Computed values

AlCo2Si2 [P-3m1, no. 164], silver dopant on a cobalt site, 1 of 12 replaced
functional: DFT (PBEsol)
ΔE_sub: 2.5 eV

Hf2N3Zr2 [Cm, no. 8], carbon dopant on a nitrogen site (site 3 of 6), 1 of 18 replaced
functional: r2SCAN meta-GGA
ΔE_sub: 1.7 eV